Calculated properties

gas-phase reaction AlMeCl2 + HF → AlFCl2 + CH4 by transition-state theory on PBE0-D3(BJ) (remark: not checked against measurements; the reactants first form a complex; the barrier from the reactants' complex may be much higher) -> log10(k′/s⁻¹), with k′ the pseudo-first-order rate constant at 100 Pa co-reactant and 200 °C 4.5, log10(k′/s⁻¹), with k′ the pseudo-first-order rate constant at 100 Pa co-reactant and 300 °C 4.1, log10(k′/s⁻¹), with k′ the pseudo-first-order rate constant at 100 Pa co-reactant and 400 °C 3.9
gas-phase reaction TiEt4 + H2S → TiEt3(SH) + C2H6 by transition-state theory on ωB97M(2)//PBE0-D3(BJ) (remark: not checked against measurements; the barrier from the reactants' complex may be much higher) -> log10(k′/s⁻¹), with k′ the pseudo-first-order rate constant at 100 Pa co-reactant and 200 °C -2.2, log10(k′/s⁻¹), with k′ the pseudo-first-order rate constant at 100 Pa co-reactant and 300 °C -1.6